First-principles data

With HSE06 hybrid DFT, we obtain for La2OSe2 [No. 14] a magnetization M of 0.0 μB/atom.
With r2SCAN+U+rVV10, we obtain for Cl4CsMn [No. 123] a magnetization M of 0.7 μB/atom.
Calculations on Fe2Mn2PdZn [No. 8] with r2SCAN meta-GGA yield a magnetization M of 0.0 μB/atom.
In experiments on FeSi (phase not stated), the saturation moment per atom is 0.1 μB (5 K, disordered alloy, per Fe atom, magnetisation measurements). Calculations on FeSi [Pnma] with r2SCAN meta-GGA yield a magnetization M of 0.0 μB/atom.
Calculations on AsCu4KS4 [No. 4] with DFT (PBE) yield a magnetization M of 0.0 μB/atom.
Calculations on Mn4Ni3O12Th [No. 204] with r2SCAN meta-GGA yield a magnetization M of 0.4 μB/atom.
Calculations on F6KNiRb2 [No. 139] with r2SCAN+U (remark: the magnetic order is undecided) yield a magnetization M of 0.1 μB/atom.
Calculations on DyOI [P4/nmm] with DFT (PBE) (remark: 4f moments left out) yield a magnetization M of 0.0 μB/atom.
Calculations on NaPdTiCl7 [C2/m] with r2SCAN+U yield a magnetization M of 0.0 μB/atom.
With r2SCAN+rVV10, we obtain for KFeTaN3 [Cc] a magnetization M of 0.0 μB/atom.
Calculations on Ba2Cu3O6 [No. 47] with r2SCAN meta-GGA yield a magnetization M of 0.1 μB/atom.
With r2SCAN+rVV10, we obtain for I2O6Zn [No. 4] a magnetization M of 0.0 μB/atom.
With DFT (PBE), we obtain for Ag3Te2Tl [No. 40] a magnetization M of 0.0 μB/atom.
With r2SCAN+U, we obtain for Li2NiFe3F12 [P321] (remark: the magnetic order is undecided) a magnetization M of 0.2 μB/atom.
With DFT (PBE), we obtain for CeRh2Si [No. 63] a magnetization M of 0.1 μB/atom.
Calculations on Y2NH3 [I-42d] with r2SCAN meta-GGA yield a magnetization M of 0.0 μB/atom.